Relaxed structures from a DFT study of a Ge vacancy near the interface of pseudomorphic Ge on Si(001)

They can include metastable forms and reference structures, such as a clean host or a free molecule. Learned potentials proposed many of the starting structures, and made any amorphous part.

A periodic cell (Ge119Si120), relaxed in HSE06:
239
Lattice="12.174 0 0 0 12.174 0 0 0 33.8162" pbc="T T T"
Ge 7.912 0.611 0.696
Ge 11.567 1.824 0.699
Ge 3.044 3.045 0.705
Ge 6.695 4.262 0.703
Ge 10.347 5.478 0.703
Ge 1.824 6.695 0.705
Ge 5.475 7.916 0.699
Ge 9.13 9.129 0.696
Ge 0.607 10.348 0.703
Ge 4.261 11.565 0.702
Ge 12.171 -0.001 2.17
Ge 3.653 1.217 2.169
Ge 7.302 2.433 2.166
Ge 10.959 3.649 2.164
Ge 2.434 4.87 2.172
Ge 6.083 6.091 2.164
Ge 9.74 7.307 2.166
Ge 1.214 8.523 2.17
Ge 4.87 9.74 2.17
Ge 8.521 10.957 2.156
Ge 1.825 0.611 3.628
Ge 5.48 1.823 3.632
Ge 9.133 3.037 3.62
Ge 0.605 4.261 3.629
Ge 4.263 5.479 3.63
Ge 7.909 6.703 3.62
Ge 11.561 7.918 3.632
Ge 3.042 9.129 3.628
Ge 6.703 10.353 3.623
Ge 10.339 11.562 3.623
Ge 9.721 1.206 5.089
Ge 1.21 2.433 5.092
Ge 4.868 3.649 5.091
Ge 8.521 4.87 5.066
Ge 0 6.091 5.091
Ge 3.658 7.307 5.092
Ge 7.321 8.534 5.088
Ge 10.95 9.746 5.096
Ge 2.434 10.957 5.088
Ge 6.092 12.168 5.096
Ge 11.548 1.814 6.541
Ge 6.711 4.253 6.536
Ge 10.331 5.487 6.536
Ge 5.494 7.926 6.541
Ge 7.907 0.601 6.576
Ge 3.037 3.046 6.55
Ge 1.831 6.694 6.55
Ge 9.134 9.139 6.576
Ge 0.604 10.364 6.55
Ge 4.263 11.55 6.55
Ge 12.168 0.009 8.028
Ge 3.649 1.206 8
Ge 7.289 2.439 8.029
Ge 10.911 3.644 7.978
Ge 2.434 4.87 8.02
Ge 6.131 6.097 7.978
Ge 9.753 7.301 8.029
Ge 1.219 8.535 7.999
Ge 4.874 9.732 8.027
Ge 8.521 10.957 8.057
Ge 0.559 4.236 9.423
Ge 4.309 5.505 9.423
Ge 1.837 0.608 9.477
Ge 5.447 1.836 9.478
Ge 9.118 3.043 9.494
Ge 7.924 6.698 9.494
Ge 11.594 7.905 9.478
Ge 3.031 9.133 9.477
Ge 6.679 10.354 9.514
Ge 10.363 11.561 9.514
Ge 1.256 2.47 10.918
Ge 4.83 3.686 10.921
Ge 0.038 6.055 10.921
Ge 3.612 7.272 10.918
Ge 6.078 0.038 10.961
Ge 9.77 1.234 10.969
Ge 8.521 4.87 10.973
Ge 7.272 8.507 10.969
Ge 10.964 9.703 10.961
Ge 2.434 10.958 10.956
Ge 7.925 0.64 12.417
Ge 11.653 1.787 12.41
Ge 2.886 3.541 12.394
Ge 6.643 4.303 12.41
Ge 10.4 5.438 12.41
Ge 1.983 6.2 12.394
Ge 5.389 7.954 12.41
Ge 9.117 9.101 12.417
Ge 0.669 10.163 12.418
Ge 4.199 11.751 12.418
Ge 3.599 1.54 13.834
Ge 1.269 8.2 13.834
Ge 7.397 2.512 13.868
Ge 11.275 3.702 13.891
Ge 5.767 6.038 13.891
Ge 9.644 7.229 13.868
Ge 4.793 9.837 13.857
Ge 8.521 10.957 13.861
Ge 0.075 12.077 13.857
Ge 1.865 0.659 15.316
Ge 5.514 1.914 15.316
Ge 9.31 3.105 15.307
Ge 1.103 4.413 15.332
Ge 3.765 5.327 15.332
Ge 7.732 6.635 15.307
Ge 11.528 7.826 15.315
Ge 3.003 9.081 15.315
Ge 6.667 10.362 15.308
Ge 10.375 11.553 15.308
Ge 6.072 0.031 16.758
Ge 9.771 1.225 16.767
Ge 1.247 2.468 16.808
Ge 4.832 3.689 16.81
Ge 8.521 4.87 16.776
Ge 0.035 6.05 16.81
Ge 3.62 7.272 16.807
Ge 7.27 8.515 16.767
Ge 10.969 9.709 16.758
Ge 2.434 10.957 16.756
Si 7.916 0.623 18.158
Si 11.573 1.85 18.19
Si 3.062 3.004 18.246
Si 6.692 4.269 18.188
Si 10.349 5.471 18.188
Si 1.805 6.736 18.246
Si 5.468 7.89 18.19
Si 9.126 9.117 18.158
Si 0.606 10.359 18.175
Si 4.262 11.555 18.175
Si 0.002 0.01 19.533
Si 7.296 2.431 19.533
Si 9.746 7.309 19.533
Si 4.865 9.73 19.533
Si 8.521 10.957 19.509
Si 3.659 1.181 19.573
Si 10.943 3.654 19.553
Si 2.434 4.87 19.551
Si 6.098 6.086 19.553
Si 1.208 8.559 19.573
Si 1.82 0.597 20.913
Si 5.487 1.811 20.91
Si 9.117 3.041 20.903
Si 0.604 4.264 20.905
Si 4.263 5.475 20.905
Si 7.925 6.699 20.903
Si 11.555 7.929 20.91
Si 3.047 9.143 20.913
Si 6.7 10.344 20.882
Si 10.342 11.569 20.883
Si 9.734 1.213 22.254
Si 1.213 2.434 22.259
Si 4.872 3.646 22.258
Si 8.521 4.87 22.261
Si 12.17 6.094 22.258
Si 3.654 7.306 22.259
Si 7.308 8.526 22.254
Si 10.945 9.752 22.26
Si 2.434 10.957 22.276
Si 6.096 12.162 22.26
Si 7.916 0.603 23.62
Si 11.561 1.824 23.613
Si 3.043 3.042 23.614
Si 6.694 4.261 23.617
Si 10.347 5.479 23.617
Si 1.825 6.698 23.614
Si 5.481 7.916 23.613
Si 9.126 9.137 23.619
Si 0.602 10.347 23.62
Si 4.266 11.566 23.62
Si 12.171 0.001 24.975
Si 3.654 1.219 24.975
Si 7.305 2.434 24.972
Si 10.956 3.651 24.972
Si 2.434 4.87 24.97
Si 6.086 6.089 24.972
Si 9.737 7.306 24.972
Si 1.214 8.52 24.975
Si 4.87 9.738 24.975
Si 8.521 10.957 24.982
Si 1.826 0.609 26.329
Si 5.479 1.828 26.331
Si 9.13 3.043 26.33
Si 0.608 4.26 26.328
Si 4.259 5.48 26.328
Si 7.912 6.696 26.33
Si 11.563 7.912 26.331
Si 3.042 9.13 26.329
Si 6.694 10.348 26.335
Si 10.348 11.565 26.335
Si 6.086 0.001 27.689
Si 9.739 1.219 27.69
Si 1.218 2.435 27.687
Si 4.869 3.654 27.687
Si 8.521 4.87 27.687
Si 12.172 6.085 27.687
Si 3.65 7.304 27.687
Si 7.303 8.521 27.69
Si 10.956 9.738 27.69
Si 2.434 10.957 27.687
Si 7.912 0.61 29.046
Si 11.566 1.827 29.045
Si 3.043 3.044 29.044
Si 6.695 4.262 29.044
Si 10.347 5.478 29.044
Si 1.825 6.695 29.044
Si 5.476 7.912 29.045
Si 9.13 9.13 29.046
Si 0.609 10.348 29.045
Si 4.259 11.566 29.045
Si 0 0 30.402
Si 3.651 1.218 30.401
Si 7.303 2.436 30.403
Si 10.957 3.653 30.402
Si 2.434 4.87 30.402
Si 6.085 6.087 30.402
Si 9.739 7.304 30.403
Si 1.217 8.521 30.401
Si 4.868 9.739 30.402
Si 8.521 10.957 30.402
Si 1.827 0.609 31.76
Si 5.477 1.827 31.76
Si 9.13 3.045 31.759
Si 0.609 4.261 31.761
Si 4.259 5.479 31.761
Si 7.911 6.695 31.759
Si 11.565 7.912 31.76
Si 3.041 9.131 31.76
Si 6.694 10.348 31.758
Si 10.348 11.566 31.759
Si 6.085 0 33.111
Si 9.74 1.218 33.111
Si 1.22 2.434 33.114
Si 4.869 3.653 33.114
Si 8.521 4.87 33.114
Si -0.001 6.086 33.114
Si 3.648 7.305 33.114
Si 7.302 8.521 33.111
Si 10.957 9.739 33.111
Si 2.434 10.957 33.114

A periodic cell (Ge119Si120, charge -1, net moment 1 μB), relaxed in HSE06:
239
Lattice="12.174 0 0 0 12.174 0 0 0 33.8162" pbc="T T T"
Ge 7.912 0.611 0.701
Ge 11.566 1.826 0.703
Ge 3.044 3.045 0.706
Ge 6.695 4.263 0.705
Ge 10.347 5.478 0.705
Ge 1.824 6.695 0.706
Ge 5.477 7.915 0.703
Ge 9.131 9.129 0.701
Ge 0.608 10.348 0.704
Ge 4.26 11.566 0.704
Ge -0.001 0 2.171
Ge 3.653 1.219 2.172
Ge 7.304 2.435 2.17
Ge 10.957 3.65 2.171
Ge 2.434 4.87 2.175
Ge 6.085 6.09 2.171
Ge 9.739 7.306 2.17
Ge 1.216 8.522 2.172
Ge 4.87 9.74 2.171
Ge 8.521 10.957 2.163
Ge 1.825 0.613 3.631
Ge 5.48 1.826 3.635
Ge 9.131 3.04 3.631
Ge 0.606 4.261 3.635
Ge 4.263 5.479 3.635
Ge 7.912 6.7 3.631
Ge 11.563 7.915 3.635
Ge 3.044 9.128 3.631
Ge 6.7 10.35 3.628
Ge 10.343 11.564 3.628
Ge 9.73 1.21 5.096
Ge 1.213 2.435 5.1
Ge 4.868 3.65 5.098
Ge 8.521 4.87 5.086
Ge 0.001 6.09 5.098
Ge 3.656 7.306 5.1
Ge 7.312 8.53 5.096
Ge 10.951 9.744 5.097
Ge 2.434 10.957 5.089
Ge 6.091 12.171 5.097
Ge 7.91 0.604 6.572
Ge 11.554 1.824 6.557
Ge 3.039 3.047 6.561
Ge 6.703 4.258 6.553
Ge 10.339 5.484 6.553
Ge 1.829 6.694 6.561
Ge 5.489 7.918 6.557
Ge 9.132 9.138 6.572
Ge 0.605 10.362 6.551
Ge 4.263 11.553 6.551
Ge 0.001 0.008 8.029
Ge 3.652 1.204 8.005
Ge 7.294 2.435 8.03
Ge 10.938 3.653 8.011
Ge 2.433 4.87 8.032
Ge 6.103 6.088 8.011
Ge 9.748 7.306 8.031
Ge 1.215 8.537 8.005
Ge 4.867 9.733 8.029
Ge 8.521 10.958 8.051
Ge 1.836 0.617 9.484
Ge 5.456 1.832 9.482
Ge 9.12 3.048 9.495
Ge 0.583 4.252 9.473
Ge 4.285 5.49 9.472
Ge 7.921 6.693 9.495
Ge 11.586 7.909 9.482
Ge 3.032 9.124 9.483
Ge 6.683 10.345 9.508
Ge 10.359 11.57 9.508
Ge 1.309 2.471 10.945
Ge 4.796 3.639 10.948
Ge 0.074 6.102 10.95
Ge 3.557 7.269 10.946
Ge 2.434 10.957 10.947
Ge 6.082 0.021 10.957
Ge 9.773 1.241 10.968
Ge 8.52 4.87 10.978
Ge 7.267 8.5 10.968
Ge 10.96 9.72 10.956
Ge 7.929 0.634 12.412
Ge 11.657 1.826 12.398
Ge 6.638 4.273 12.399
Ge 10.404 5.467 12.397
Ge 5.384 7.916 12.398
Ge 9.113 9.107 12.412
Ge 0.644 10.242 12.421
Ge 4.224 11.673 12.421
Ge 2.909 3.485 12.509
Ge 1.959 6.252 12.513
Ge 3.633 1.442 13.805
Ge 1.233 8.298 13.808
Ge 7.398 2.498 13.869
Ge 11.269 3.731 13.875
Ge 5.772 6.009 13.874
Ge 9.643 7.241 13.868
Ge 4.806 9.781 13.857
Ge 8.521 10.957 13.86
Ge 0.06 12.134 13.856
Ge 1.881 0.651 15.311
Ge 5.513 1.88 15.308
Ge 9.313 3.109 15.296
Ge 1.113 4.428 15.299
Ge 3.756 5.315 15.299
Ge 7.726 6.631 15.294
Ge 11.526 7.858 15.309
Ge 2.985 9.089 15.312
Ge 6.668 10.35 15.305
Ge 10.373 11.564 15.305
Ge 6.082 0.02 16.761
Ge 9.771 1.232 16.764
Ge 1.256 2.477 16.781
Ge 4.829 3.678 16.783
Ge 8.521 4.871 16.766
Ge 0.038 6.061 16.785
Ge 3.611 7.264 16.782
Ge 7.271 8.508 16.763
Ge 10.959 9.72 16.761
Ge 2.433 10.957 16.759
Si 7.92 0.62 18.159
Si 11.585 1.852 18.174
Si 3.063 3.005 18.233
Si 6.686 4.263 18.169
Si 10.355 5.476 18.17
Si 1.804 6.733 18.233
Si 5.457 7.889 18.173
Si 9.121 9.119 18.158
Si 0.605 10.357 18.175
Si 4.262 11.557 18.174
Si 0.004 0.013 19.526
Si 7.295 2.433 19.525
Si 10.949 3.657 19.538
Si 2.436 4.87 19.54
Si 6.094 6.083 19.535
Si 9.747 7.307 19.524
Si 4.863 9.728 19.526
Si 8.521 10.957 19.512
Si 3.659 1.185 19.567
Si 1.208 8.554 19.567
Si 1.821 0.598 20.907
Si 5.486 1.814 20.904
Si 9.12 3.043 20.889
Si 0.607 4.265 20.896
Si 4.264 5.476 20.896
Si 7.921 6.697 20.889
Si 11.555 7.926 20.904
Si 3.046 9.141 20.907
Si 6.696 10.344 20.879
Si 10.345 11.569 20.879
Si 9.734 1.215 22.246
Si 7.307 8.524 22.246
Si 1.213 2.435 22.253
Si 4.871 3.648 22.253
Si 8.521 4.87 22.25
Si 12.17 6.091 22.253
Si 3.654 7.305 22.253
Si 10.947 9.75 22.255
Si 2.434 10.957 22.27
Si 6.094 12.163 22.255
Si 7.916 0.604 23.613
Si 11.56 1.824 23.608
Si 3.042 3.042 23.609
Si 6.696 4.261 23.61
Si 10.346 5.478 23.61
Si 1.825 6.697 23.609
Si 5.481 7.915 23.608
Si 9.126 9.136 23.613
Si 0.603 10.346 23.617
Si 4.264 11.567 23.617
Si 12.171 0.001 24.971
Si 3.654 1.22 24.971
Si 7.305 2.434 24.967
Si 10.955 3.651 24.967
Si 2.434 4.87 24.967
Si 6.087 6.088 24.967
Si 9.737 7.306 24.967
Si 1.215 8.52 24.971
Si 4.871 9.738 24.971
Si 8.521 10.957 24.976
Si 1.825 0.609 26.326
Si 5.479 1.828 26.328
Si 9.13 3.043 26.327
Si 0.608 4.26 26.325
Si 4.26 5.479 26.325
Si 7.912 6.696 26.327
Si 11.563 7.911 26.328
Si 3.043 9.13 26.326
Si 6.694 10.348 26.331
Si 10.348 11.565 26.331
Si 6.086 0.001 27.687
Si 9.738 1.218 27.687
Si 1.217 2.435 27.685
Si 4.87 3.654 27.685
Si 8.521 4.87 27.684
Si 12.173 6.085 27.685
Si 3.651 7.304 27.685
Si 7.304 8.521 27.687
Si 10.957 9.738 27.687
Si 2.434 10.957 27.685
Si 7.912 0.609 29.044
Si 11.565 1.827 29.043
Si 3.043 3.044 29.042
Si 6.695 4.262 29.043
Si 10.347 5.477 29.043
Si 1.825 6.695 29.042
Si 5.477 7.913 29.043
Si 9.13 9.13 29.044
Si 0.609 10.347 29.044
Si 4.259 11.566 29.044
Si 0 0 30.401
Si 3.651 1.219 30.401
Si 7.304 2.436 30.402
Si 10.957 3.652 30.402
Si 2.434 4.87 30.402
Si 6.086 6.087 30.402
Si 9.739 7.304 30.402
Si 1.217 8.521 30.401
Si 4.868 9.739 30.401
Si 8.521 10.957 30.402
Si 1.826 0.609 31.761
Si 5.477 1.828 31.76
Si 9.13 3.044 31.76
Si 0.609 4.261 31.761
Si 4.26 5.479 31.761
Si 7.913 6.696 31.76
Si 11.565 7.912 31.76
Si 3.043 9.13 31.761
Si 6.695 10.348 31.76
Si 10.348 11.565 31.76
Si 6.085 0.001 33.113
Si 9.739 1.218 33.113
Si 1.218 2.435 33.115
Si 4.869 3.654 33.115
Si 8.521 4.87 33.115
Si -0.001 6.086 33.115
Si 3.65 7.305 33.115
Si 7.303 8.522 33.113
Si 10.957 9.739 33.113
Si 2.434 10.957 33.114

A periodic cell (Ge119Si120, charge -2), relaxed in HSE06:
239
Lattice="12.174 0 0 0 12.174 0 0 0 33.8162" pbc="T T T"
Ge 7.911 0.61 0.705
Ge 11.563 1.827 0.706
Ge 3.043 3.046 0.707
Ge 6.695 4.263 0.708
Ge 10.346 5.477 0.708
Ge 1.825 6.694 0.707
Ge 5.478 7.913 0.706
Ge 9.13 9.13 0.705
Ge 0.609 10.347 0.706
Ge 4.259 11.567 0.706
Ge 0 0 2.173
Ge 3.652 1.22 2.175
Ge 7.304 2.435 2.176
Ge 10.955 3.651 2.177
Ge 2.434 4.87 2.179
Ge 6.087 6.089 2.177
Ge 9.738 7.305 2.176
Ge 1.216 8.52 2.175
Ge 4.868 9.74 2.173
Ge 8.521 10.957 2.171
Ge 1.825 0.614 3.636
Ge 5.478 1.827 3.639
Ge 9.129 3.043 3.642
Ge 0.606 4.261 3.64
Ge 4.262 5.479 3.64
Ge 7.913 6.697 3.641
Ge 11.564 7.913 3.639
Ge 3.043 9.126 3.636
Ge 6.696 10.348 3.634
Ge 10.346 11.566 3.634
Ge 9.739 1.214 5.105
Ge 1.215 2.436 5.108
Ge 4.867 3.652 5.106
Ge 8.521 4.87 5.107
Ge 0.001 6.088 5.106
Ge 3.652 7.304 5.108
Ge 7.303 8.526 5.105
Ge 10.955 9.743 5.101
Ge 2.434 10.957 5.092
Ge 6.087 12.171 5.101
Ge 7.912 0.605 6.569
Ge 11.56 1.831 6.574
Ge 3.041 3.048 6.572
Ge 6.694 4.261 6.571
Ge 10.348 5.479 6.571
Ge 1.827 6.691 6.572
Ge 5.482 7.909 6.574
Ge 9.13 9.134 6.569
Ge 0.607 10.363 6.558
Ge 4.261 11.551 6.558
Ge 0.013 0.011 8.04
Ge 3.655 1.202 8.013
Ge 7.3 2.43 8.034
Ge 10.966 3.661 8.044
Ge 2.434 4.87 8.047
Ge 6.076 6.079 8.044
Ge 9.742 7.309 8.034
Ge 1.213 8.537 8.013
Ge 4.855 9.729 8.04
Ge 8.521 10.957 8.044
Ge 1.839 0.637 9.503
Ge 5.466 1.826 9.487
Ge 9.125 3.053 9.498
Ge 0.607 4.268 9.524
Ge 4.261 5.472 9.524
Ge 7.917 6.687 9.498
Ge 11.576 7.914 9.487
Ge 3.029 9.103 9.503
Ge 6.687 10.337 9.502
Ge 10.355 11.577 9.502
Ge 2.434 10.957 10.941
Ge 6.088 0.004 10.954
Ge 9.781 1.248 10.968
Ge 1.369 2.49 10.993
Ge 4.764 3.591 10.979
Ge 8.521 4.87 10.984
Ge 0.104 6.149 10.979
Ge 3.499 7.25 10.993
Ge 7.261 8.492 10.968
Ge 10.953 9.736 10.954
Ge 7.935 0.629 12.408
Ge 11.663 1.865 12.392
Ge 6.636 4.243 12.388
Ge 10.406 5.497 12.388
Ge 5.379 7.875 12.392
Ge 9.107 9.111 12.408
Ge 0.618 10.321 12.422
Ge 4.25 11.593 12.422
Ge 2.951 3.451 12.643
Ge 1.917 6.289 12.643
Ge 3.669 1.352 13.769
Ge 1.199 8.388 13.769
Ge 0.049 0.017 13.858
Ge 7.399 2.485 13.87
Ge 11.263 3.761 13.861
Ge 5.779 5.979 13.861
Ge 9.643 7.255 13.87
Ge 4.819 9.723 13.858
Ge 8.521 10.957 13.86
Ge 1.902 0.649 15.303
Ge 5.512 1.846 15.3
Ge 9.317 3.113 15.285
Ge 1.122 4.457 15.253
Ge 3.746 5.283 15.253
Ge 7.725 6.627 15.285
Ge 11.53 7.894 15.3
Ge 2.966 9.091 15.303
Ge 6.67 10.338 15.303
Ge 10.372 11.576 15.303
Ge 1.268 2.496 16.747
Ge 3.6 7.244 16.747
Ge 6.093 0.008 16.764
Ge 9.773 1.241 16.761
Ge 4.828 3.664 16.76
Ge 8.521 4.87 16.758
Ge 0.04 6.076 16.76
Ge 7.269 8.499 16.761
Ge 10.949 9.732 16.764
Ge 2.434 10.957 16.758
Si 7.927 0.619 18.159
Si 11.603 1.857 18.153
Si 3.064 3.008 18.218
Si 6.681 4.257 18.152
Si 10.36 5.483 18.153
Si 1.804 6.732 18.218
Si 5.439 7.883 18.153
Si 9.115 9.121 18.159
Si 0.606 10.357 18.172
Si 4.262 11.557 18.172
Si 0.007 0.017 19.516
Si 7.294 2.434 19.517
Si 10.954 3.659 19.519
Si 2.434 4.87 19.528
Si 6.087 6.081 19.519
Si 9.747 7.306 19.517
Si 4.861 9.723 19.516
Si 8.521 10.957 19.513
Si 3.659 1.19 19.559
Si 1.209 8.55 19.559
Si 1.823 0.599 20.901
Si 5.486 1.816 20.898
Si 9.126 3.045 20.876
Si 0.607 4.264 20.886
Si 4.261 5.476 20.886
Si 7.916 6.696 20.876
Si 11.556 7.924 20.898
Si 3.045 9.141 20.901
Si 6.692 10.344 20.872
Si 10.35 11.57 20.873
Si 9.735 1.217 22.237
Si 1.213 2.436 22.246
Si 4.87 3.65 22.246
Si 8.521 4.87 22.239
Si 12.171 6.09 22.246
Si 3.654 7.304 22.246
Si 7.306 8.523 22.237
Si 10.95 9.75 22.249
Si 6.091 12.164 22.249
Si 2.434 10.957 22.265
Si 7.916 0.605 23.604
Si 11.561 1.825 23.602
Si 3.042 3.044 23.604
Si 6.697 4.262 23.602
Si 10.345 5.478 23.602
Si 1.826 6.696 23.604
Si 5.481 7.915 23.602
Si 9.126 9.135 23.604
Si 0.604 10.346 23.612
Si 4.264 11.568 23.612
Si 12.171 0.002 24.966
Si 3.653 1.221 24.967
Si 7.305 2.434 24.961
Si 10.954 3.652 24.962
Si 2.434 4.87 24.963
Si 6.088 6.088 24.962
Si 9.737 7.306 24.961
Si 1.215 8.519 24.967
Si 4.871 9.738 24.966
Si 8.521 10.957 24.968
Si 1.825 0.61 26.323
Si 5.479 1.829 26.323
Si 9.129 3.043 26.322
Si 0.607 4.26 26.321
Si 4.261 5.48 26.321
Si 7.913 6.697 26.322
Si 11.563 7.911 26.323
Si 3.043 9.13 26.323
Si 6.694 10.349 26.326
Si 10.347 11.565 26.326
Si 6.085 0.002 27.683
Si 9.738 1.218 27.683
Si 1.216 2.436 27.682
Si 4.87 3.655 27.682
Si 8.521 4.87 27.681
Si 12.172 6.085 27.682
Si 3.652 7.304 27.682
Si 7.304 8.522 27.683
Si 10.956 9.738 27.683
Si 2.434 10.957 27.682
Si 7.912 0.61 29.042
Si 11.564 1.826 29.041
Si 3.043 3.045 29.04
Si 6.695 4.263 29.041
Si 10.347 5.477 29.041
Si 1.825 6.695 29.04
Si 5.478 7.914 29.041
Si 9.13 9.13 29.042
Si 0.609 10.347 29.041
Si 4.259 11.567 29.041
Si -0.001 0 30.4
Si 3.651 1.219 30.4
Si 7.303 2.436 30.4
Si 10.955 3.652 30.401
Si 2.434 4.87 30.4
Si 6.087 6.088 30.401
Si 9.739 7.304 30.4
Si 1.217 8.521 30.4
Si 4.869 9.74 30.4
Si 8.521 10.957 30.401
Si 1.825 0.61 31.76
Si 5.477 1.828 31.76
Si 9.129 3.044 31.76
Si 0.608 4.261 31.76
Si 4.26 5.479 31.76
Si 7.913 6.696 31.76
Si 11.565 7.912 31.76
Si 3.043 9.13 31.76
Si 6.695 10.349 31.76
Si 10.347 11.565 31.76
Si 6.085 0.001 33.115
Si 9.738 1.218 33.114
Si 1.216 2.436 33.116
Si 4.869 3.654 33.116
Si 8.521 4.87 33.116
Si 12.173 6.086 33.116
Si 3.651 7.304 33.116
Si 7.304 8.522 33.114
Si 10.957 9.739 33.115
Si 2.434 10.957 33.114
